Computed values

monoclinic ZrO₂, (Ti_Zr–Y_Zr) defect complex, energetically preferred configuration in each charge state / r2SCAN (remark: the pair may not be bound; not checked against measurements) / Ω_rel for q = -2 with EF at the valence-band maximum: 6.2 Å³ / ΔV_rel (q = -2, EF = EC): 6.0 Å³
tetragonal (P42/nmc) ZrO2 with Y on 3.12% of the cation sites, Gd on 3.12% of the cation sites and compensating vacancies on 1.56% of the O sites, stress-free, one quasi-random Zr30YGdO63 cell / r2SCAN+rVV10 / effective number of nearest neighbors of Y: 7.6 / average bond distance of Y to its bonded neighbors: 2.309 angstrom / effective number of nearest neighbors of Zr: 6.8 / average bond distance of Zr to its bonded neighbors: 2.158 angstrom / effective number of nearest neighbors of Gd: 7.8 / average bond distance of Gd to its bonded neighbors: 2.348 angstrom
GaAs, (C_As–Ga_As) defect complex, charge 0, spin 1/2, about Cs symmetry, nucleus: As with 4 Ga at 2.45 to 2.47 Å, 4.02 Å from the atom with the most spin, mean of 2 alike / r2SCAN on HSE06 geometries (remark: probably depends on the cell's size; the isotropic part lacks core polarization; in a test radical the isotropic part was over 25% off the all-electron value) / A_iso(⁷⁵As): 39.3 MHz / ⁷⁵As anisotropic HFCC (A∥ − A_iso)/2: 24.0 MHz
the reaction CH3CH2I* → CH3CHI* + H* on Ir(111) precovered with 1.9 (Cp) per nm², 1.61 nm² cell / harmonic transition-state theory on r2SCAN+rVV10//rev-vdW-DF2 (remark: the same calculation in rev-vdW-DF2 missed its lab check on clean surfaces' barriers; the layer has a lower arrangement that the search missed; further bonds break past the saddle) / decadic logarithm of the forward rate coefficient in s⁻¹ at 200 °C: 2.7 / decadic logarithm of the forward rate coefficient in s⁻¹ at 300 °C: 4.3 / decadic logarithm of the forward rate coefficient in s⁻¹ at 400 °C: 5.5 / common logarithm of the rate constant of the back reaction in s⁻¹ per site, at 300 °C and unit coverages: 1.2